Calculated properties

## PtNi3 (R-3m, #166), spins alternating (11-20) planes
PBEsol results
cell volume per atom: 11.8 Å³/atom